Simulation summary

SevenNet-0 (machine-learned potential) gives LuRhH6 in R-3m an E_f of -0.4 eV atom⁻¹.
HSE06 gives Pb3SnS2Te2 in P3m1, #156 (at 6 GPa) a computed energy band gap of 0.0 eV.
r2SCAN gives Ti2RhPtAl2 in P-6m2, #187 a bulk modulus of 171 GPa.
MACE-MPA-0 (machine-learned potential) predicts that LaThN2I in P21/m, #11 has an E_f of -1.7 eV atom⁻¹.
evGW@r2SCAN gives TlAlPAs in Cm, #8 a computed minimum direct energy gap of 0.961 eV.
r2SCAN predicts that Sc2Se2Te in Immm, #71 (at 4 GPa) has a distance from scandium to the furthest atom in its first coordination sphere of 2.849 Å and a relative volume change of -7.591 %.
PBEsol predicts that SrIn5 in P6/mmm, #191 ([11-20]–[0001] shear strain: +2.25%) has a density of states within about 0.2 eV of the Fermi energy of 0.485 states/eV per atom, a strain energy E_s of 0.735 meV/atom and a tangential stress of 0.394 GPa.
r2SCAN gives chalcopyrite cadmium silicon phosphide (+2% (100) biaxial strain) a strain energy E_s of 6.296 meV/atom and a mean in-plane normal stress in the tension-positive convention of 2.333 GPa.
PBEsol gives Co2GaAl in P4/mmm a density of states within about 0.2 eV of the Fermi energy of 0.591 states/eV per atom, a mean Fermi velocity ⟨v_F⟩ of 2.432 10⁵ m/s, a ħω_p (directional average) of 4.056 eV, a bare in-plane plasma frequency ω_p,ab of 4.237 eV, a c-axis unscreened plasma energy of 3.665 eV and a (ρλ)_avg over directions of 15.40 10⁻¹⁶ Ω m².
rMS-RPBEl gives Pt2AuZn in Pmm2, #25 (in the Pt2CuZn lattice) a density of states within about 0.2 eV of the Fermi energy of 0.448 states/eV per atom and a mean Fermi velocity ⟨v_F⟩ of 5.791 10⁵ m/s.
r2SCAN predicts that Pb3ZnSe4 in I-42m, #121 (in the Hg3ZnSe4 lattice) (remark: doubtful: the gap is so narrow that the bands may be crossed or inverted) has a computed energy band gap of 0.1 eV.
PET-MAD-S 1.6 (machine-learned potential) gives FrCs3Pt2H4 in Amm2, #38 a Θ_D (elastic) of 101.3 K.
HSE06 predicts that chalcopyrite Ga2SbAs (remark: without LO-TO splitting) has an ω_max(Γ) of 257 cm^-1.
PBEsol predicts that Cs2NaAsBrCl5 in I4mm, #107 has an E_f of -1.5 eV atom⁻¹.
rev-vdW-DF2 gives AgGaSTe in I212121, #24 an E_f of -0.4 eV atom⁻¹.
PBEsol predicts that L-Mg2NF (-2% (110) biaxial strain) has a strain energy E_s of 7.457 meV/atom and a mean in-plane normal stress in the tension-positive convention of -5.257 GPa.